formula  system  method  remark  Al 2p3/2 binding energy (referenced to the vacuum level of the adsorbate-free surface, calibrated to one measured line) [eV]
bare a-Al2O3 surface  surface Al atom (bonded to 5 O; 3.0 Å below the adsorbate-free surface's top heavy atom) beside reacted ZnEt2 (split into C2H5Zn (on O) and C2H5 (on Al)), surface coverage 0.90 nm⁻²  HSE06 ΔSCF on r2SCAN+rVV10 geometries  its lab check passed, but had no case like this; one small patch, and a learned potential made the glass; its calibration, in a metal, may not carry over; other products may be lower  80.00